First-principles data

SrCaSi (No. 216), neutral strontium vacancy (V(Sr)), 24-atom cell by DFT-PBEsol -> net spin magnetization integrated over the cell 1.917 Bohr magnetons, largest atomic spin magnetic moment 0.151 Bohr magnetons
GaSF (No. 58), arsenic dopant on a sulfur site (As(S)), 1 in 8 by vdW-DF2 (remark: doubtful: the cell isn't fully relaxed) -> net spin magnetization integrated over the cell 1 Bohr magnetons, largest atomic spin magnetic moment 0.596 Bohr magnetons
PbN3Cl (P21/m), S substituting for Cl, 1 in 6 by TASK (remark: doubtful: the moment doesn't fit the electron count, so bands are partly filled on this k-mesh) -> net spin magnetization integrated over the cell 0.787 Bohr magnetons, largest atomic spin magnetic moment 0.205 Bohr magnetons
α-cristobalite GeO2, iridium dopant on a germanium site (Ir(Ge)), 1 in 8 by vdW-DF-C09 -> net spin magnetization integrated over the cell 3 Bohr magnetons, largest atomic spin magnetic moment 1.688 Bohr magnetons
K5AuBi2 (No. 166), neutral potassium vacancy (V(K)) (next to 6 Bi and 8 K), 32-atom cell by optPBE-vdW (remark: doubtful) -> net spin magnetization integrated over the cell 0.972 Bohr magnetons
RbNaZnS2 (No. 15), neutral rubidium vacancy (V(Rb)), 30-atom cell by OFR2 (remark: doubtful: the moment doesn't fit the electron count, so bands are partly filled on this k-mesh) -> net spin magnetization integrated over the cell 0.502 Bohr magnetons, largest atomic spin magnetic moment 0.030 Bohr magnetons
Tl2ReCl6 (Fm-3m), Pb substituting for Tl, 1 in 8 by DFT-r2SCAN (remark: not the ground state) -> net spin magnetization integrated over the cell 11 Bohr magnetons, largest atomic spin magnetic moment 1.871 Bohr magnetons
Rb2P3 (Fmmm), neutral Rb vacancy (10-fold site), 30-atom cell by DFT-r2SCAN (remark: doubtful: the moment doesn't fit the electron count, so bands are partly filled on this k-mesh) -> net spin magnetization integrated over the cell 0.704 Bohr magnetons, largest atomic spin magnetic moment 0.069 Bohr magnetons
Cs2Bi2O5 (P1), N substituting for O (site 5 of 5), 20% N by WC (remark: doubtful) -> net spin magnetization integrated over the cell 0.185 Bohr magnetons, largest atomic spin magnetic moment 0.031 Bohr magnetons
CaMnP2O7 (No. 2), nitrogen dopant on an oxygen site (N(O)) (site 7 of 7), 1 in 28 by DFT-PBEsol -> net spin magnetization integrated over the cell 19 Bohr magnetons
OsClBr3 (No. 9), niobium dopant on an osmium site (Nb(Os)), 1 in 6 by DFT (LDA) -> net spin magnetization integrated over the cell 8.948 Bohr magnetons, largest atomic spin magnetic moment 1.182 Bohr magnetons
K2NiF4-type Ca2SiO4 (I4/mmm), Sb substituting for Ca, 1 in 10 by DFT-r2SCAN -> net spin magnetization integrated over the cell 1 Bohr magnetons, largest atomic spin magnetic moment 0.172 Bohr magnetons
Pb8S5Se3 (No. 10), phosphorus dopant on a selenium site (P(Se)) (site 1 of 2), 1 in 6 by r²SCAN+rVV10 (remark: doubtful) -> net spin magnetization integrated over the cell 0.333 Bohr magnetons, largest atomic spin magnetic moment 0.101 Bohr magnetons
BaLaFeBiO6 (No. 8), neutral bismuth interstitial (Bi(i)), 30-atom cell by HSEsol -> net spin magnetization integrated over the cell 13 Bohr magnetons, largest atomic spin magnetic moment 3.967 Bohr magnetons
SrMnCr2O8 (No. 147), molybdenum dopant on a chromium site (Mo(Cr)), 1 in 6 by DFT-r2SCAN (remark: not the ground state) -> net spin magnetization integrated over the cell 15 Bohr magnetons, largest atomic spin magnetic moment 4.097 Bohr magnetons
β-KP2BiSe6, tin dopant on a bismuth site (Sn(Bi)), 1 in 4 by DFT (LDA) -> net spin magnetization integrated over the cell 1 Bohr magnetons, largest atomic spin magnetic moment 0.206 Bohr magnetons
ZnAl2O4 spinel, gold dopant on an aluminum site (Au(Al)), 1 in 16 by optB86b-vdW -> net spin magnetization integrated over the cell 1.999 Bohr magnetons, largest atomic spin magnetic moment 0.851 Bohr magnetons
CsBeBr3 (No. 36), tellurium dopant on a bromine site (Te(Br)) (next to 2 Be), 1 in 18 by GAM -> net spin magnetization integrated over the cell 1 Bohr magnetons, largest atomic spin magnetic moment 0.403 Bohr magnetons
Rb2RhF6 (No. 164), barium dopant on a rubidium site (Ba(Rb)), 1 in 6 by vdW-DF-C09 -> net spin magnetization integrated over the cell 2 Bohr magnetons, largest atomic spin magnetic moment 0.447 Bohr magnetons
open-framework Si (Si24) (No. 63), molybdenum at a substitutional site (Mo(Si)) (site 3 of 3), 1 in 36 by DFT-r2SCAN -> net spin magnetization integrated over the cell 2 Bohr magnetons, largest atomic spin magnetic moment 1.415 Bohr magnetons
Y2ScIn3Se6 (C2/m), Cd substituting for In (site 2 of 2), 1 in 12 by DFT-r2SCAN (remark: doubtful: the moment doesn't fit the electron count, so bands are partly filled on this k-mesh) -> net spin magnetization integrated over the cell 0.750 Bohr magnetons, largest atomic spin magnetic moment 0.308 Bohr magnetons
Rb2Cu2STe (No. 38), antimony dopant on a sulfur site (Sb(S)), 1 in 6 by DFT-r2SCAN -> net spin magnetization integrated over the cell 1 Bohr magnetons, largest atomic spin magnetic moment 0.226 Bohr magnetons
O1-NiO2 (No. 164), boron dopant on an oxygen site (B(O)), 1 in 18 by r²SCAN+D3(BJ) -> net spin magnetization integrated over the cell 1 Bohr magnetons, largest atomic spin magnetic moment 0.391 Bohr magnetons
CsTiTe2 (No. 15), neutral cesium interstitial (Cs(i)), 32-atom cell by DFT-PBEsol -> net spin magnetization integrated over the cell 9 Bohr magnetons, largest atomic spin magnetic moment 1.013 Bohr magnetons
RaO (Fm-3m), Cs substituting for Ra, 1 in 16 by DFT-r2SCAN (remark: doubtful) -> net spin magnetization integrated over the cell 0.994 Bohr magnetons
ilmenite-type LiNbO3 (No. 148), ruthenium dopant on a niobium site (Ru(Nb)), 1 in 8 by DFT (LDA) -> net spin magnetization integrated over the cell 3 Bohr magnetons, largest atomic spin magnetic moment 1.772 Bohr magnetons
CdZn5S2Se4 (No. 1), arsenic dopant on a selenium site (As(Se)) (site 2 of 4), 1 in 8 by DFT-r2SCAN (remark: doubtful: the moment doesn't fit the electron count, so bands are partly filled on this k-mesh) -> net spin magnetization integrated over the cell 0.556 Bohr magnetons, largest atomic spin magnetic moment 0.112 Bohr magnetons
Zn6S5Se (No. 8), neutral hydrogen interstitial (H(i)), 36-atom cell by DFT-r2SCAN -> net spin magnetization integrated over the cell 1 Bohr magnetons, largest atomic spin magnetic moment 0.161 Bohr magnetons
thortveitite (Sc2Si2O7), niobium dopant on a silicon site (Nb(Si)), 1 in 8 by EV93 -> net spin magnetization integrated over the cell 0.999 Bohr magnetons, largest atomic spin magnetic moment 0.648 Bohr magnetons
RhSn2 (I4/mcm), Cr substituting for Rh, 1 in 8 by DFT-HSE06 (remark: doubtful) -> net spin magnetization integrated over the cell 2.992 Bohr magnetons
MgNi2IrO6 (R3), Co substituting for Ni (site 1 of 2), 1 in 8 by DFT-r2SCAN (remark: doubtful) -> net spin magnetization integrated over the cell 3 Bohr magnetons, largest atomic spin magnetic moment 1.369 Bohr magnetons
Th2S3-type Ti2O3 (No. 62), lead dopant on a titanium site (Pb(Ti)) (site 2 of 2), 1 in 16 by optB88-vdW -> net spin magnetization integrated over the cell 0.058 Bohr magnetons, largest atomic spin magnetic moment 0.020 Bohr magnetons